First-principles data

[MACE-MPA-0 (machine-learned potential)] MgSn3Se4 (Pm-3m) (remark: doubtful: the cell and its end members may not have kept one structure): energy of mixing from SnSe and MgSe in the Fm-3m structure = 57.36 meV/atom
[WC] MgSnSe₂ (P4/mmm, no. 123) (remark: doubtful: the cell and its end members may not have kept one structure): energy of mixing from SnSe and MgSe in the Fm-3m structure = 81.54 meV/atom
[MACE-MPA-0 (machine-learned potential)] Mg3SnSe4 (Pm-3m) (remark: doubtful: the cell and its end members may not have kept one structure): energy of mixing from SnSe and MgSe in the Fm-3m structure = 69.40 meV/atom